Ag2Al2SeS3 (space group C2), neutral Ag vacancy, Ag-rich by r²SCAN => formation energy 1.22 eV
PdCaBa (space group #51) by r2SCAN+rVV10 => cell volume per atom 34.2 A^3/atom
full-Heusler SnMnCo2, (1 1 1) surface plane, outermost layer Co, subsurface Sn and, on the other side, outermost layer Mn, subsurface Co by r²SCAN => average surface formation energy 2.15 J m⁻², isotropic part of the mean tensile surface stress -0.7 N/m
monoclinic HfO2 (space group #14), niobium-tin pair (Nb_Hf–Sn_Hf) by HSE => metastable acceptor level (0/1-) above Ev 4.56 eV, metastable acceptor level (0/1-) below Ec 1.13 eV, metastable double acceptor level (1-/2-) above Ev 4.42 eV, metastable double acceptor level (1-/2-) below Ec 1.26 eV
α-TiNI, native nitrogen interstitial (N_i), reservoirs: phases into which the host would decompose by r2SCAN+rVV10 with HSE06 band edges (remark: further charges may be stable) => defect formation energy with EF halfway between the VBM and CBM 2.46 eV
delta-AuSn (space group P63/mmc), neutral Au vacancy, Au-rich by r²SCAN => formation energy 0.50 eV
Na2Sb4O7 (space group #15), tellurium atom occupying an antimony lattice site (Te_Sb), crystallographic site 8f, atomic coordinates (0.21, 0.43, 0.28) by r2SCAN with HSE06 band edges => zero-phonon line for hole capture in charge state -3 2.56 eV, dFC (hole capture, initial charge state -3) 0.91 eV, average vibrational quantum for hole capture by a center of charge -3 31 meV, classical energy barrier for hole capture by multiphonon emission at charge -3 0.74 eV, PL band maximum ħω_max for radiative capture of a VBM hole in charge state -3 1.65 eV, 300 K emission peak width (FWHM) for capture of a VBM hole by the -3 charge state 0.54 eV
TiIr (space group Pm-3m), (100) surface, ending in half a plane of Ir over Ti by r²SCAN => directionally averaged tensile surface stress 3.7 N/m
HfTeO5 (space group #15), (1 1 0) surface plane, outermost layer O, subsurface O and 2 Te, from the bulk band edges by r²SCAN => electron affinity (EA) 5.58 eV
monoclinic ZrO2 (space group #14), magnesium-hydrogen pair (Mg_Zr–H_i) by HSE => transition level (1-/3-) above Ev 4.56 eV, transition level (1-/3-) below Ec 0.65 eV
HfIn2F6 (space group #12) by r2SCAN+rVV10 => monolayer electron affinity 2.17 eV, layer height h from lowest to highest nucleus 4.25 Å, interlayer spacing in the crystal 6.41 Å, shortest distance between atoms in adjacent layers 3.37 Å
Y2SrSi3O10 (space group #2), fluorine atom occupying an oxygen lattice site (F_O), Wyckoff 2i, x = 0.03, y = 0.71, z = 0.04, growth conditions giving the defect its lowest formation energy by r2SCAN with HSE06 band edges => E_f(q = +1, EF = E_VBM) -3.31 eV, E_f(q = 0, EF = E_VBM) 2.47 eV, E_f(q = -1, EF = E_VBM) 7.64 eV
PdTe2 (space group #64), (1 1 1) surface plane, outermost layer Te, subsurface Te and 2 Pd by r2SCAN+rVV10 => directionally averaged tensile surface stress 0.5 N/m
Cd3HgTe4 (space group #215), cadmium vacancy (V_Cd) by r2SCAN+rVV10 with HSE06 band edges (remark: further charges may be stable) => transition level (0/2-) above Ev 0.36 eV, transition level (0/2-) below Ec 0.77 eV
monoclinic Cu2SiS3, sulfur vacancy (V_S), 4a position with (x, y, z) = (0.37, 0.42, 0.12) by r2SCAN with HSE06 band edges (remark: further charges may be stable) => zero-phonon line for hole capture in charge state -1 1.77 eV, dFC (hole capture, initial charge state -1) 0.27 eV, average vibrational quantum for hole capture by a center of charge -1 28 meV, Huang–Rhys factor (lower bound) for hole capture in the -1 charge state 9.5, classical energy barrier for hole capture by multiphonon emission at charge -1 2.08 eV, PL band maximum ħω_max for radiative capture of a VBM hole in charge state -1 1.50 eV
AlN (space group #136), europium atom occupying an aluminum lattice site (Eu_Al) by r2SCAN with HSE06 band edges => donor level (1+/0) above Ev 0.76 eV, donor level (1+/0) below Ec 4.44 eV, acceptor level (0/1-) above Ev 3.51 eV, acceptor level (0/1-) below Ec 1.69 eV